## amorphous InGaZnO4 (cooled at 3 K/ps), O atom (bonded to 1 In, 1 Ga and 2 Zn; 2.92 Å from the defect) at interstitial H (charge -1; as a hydroxyl; nearest metals Ga at 2.4 Å, Ga at 2.4 Å, Zn at 2.5 Å, In at 3.1 Å and In at 3.2 Å)
LAK on r2SCAN geometries results
remark: such values missed their lab check; a learned potential made the glass; metals trap two of the electrons, and in HSE06 such forms are almost never as stable as charge +1; includes a lasting rearrangement of the glass
NQCC C_Q for ¹⁷O: -2.53 MHz